Q: What does SevenNet-l3i5 (machine-learned potential) give for the (001) surface of CaIrInGa2Al in Pmma (7.1 Å film)?
A: The surface formation energy is 0.51 J/m2.